Computed values

Slip on (100) with slip vector [001] in cubic NiGa (Pm-3m) was studied in r2SCAN, where its Burgers vector magnitude of the slip equals 2.878 Å.